{"compound": "Sr₂Ca₂Sb₂Te", "space_group": "I4/mmm", "method": "LDA", "calculated band gap E_g [eV]": 0.51}
{"compound": "Ti₂Fe₃Al", "space_group": "P4/mmm", "system": "[001] axis strained uniaxially by +2%", "method": "WC", "calculated band gap E_g [eV]": 0.00}
{"compound": "CoNi₂Ge₄", "space_group": "C2/m", "method": "r²SCAN", "calculated band gap E_g [eV]": 0.00}
{"compound": "MgNbCu₂", "space_group": "Fm3̄m", "method": "HSE", "calculated band gap E_g [eV]": 0.00}
{"compound": "InGaSbAs", "space_group": "Pmm2", "method": "sX-LDA", "calculated band gap E_g [eV]": 0.00}
{"compound": "2H-GeC", "system": "biaxially strained by -2.25% in the (0001) plane, cell otherwise fixed", "method": "HSE06@PBE", "calculated band gap E_g [eV]": 3.09}
{"compound": "ZrTiN2", "space_group": "C2/m", "method": "r²SCAN+D3(BJ)-ATM", "calculated band gap E_g [eV]": 0.00}
{"compound": "Nb₅W₄Ta", "space_group": "P4/mmm", "method": "HSE", "calculated band gap E_g [eV]": 0.00}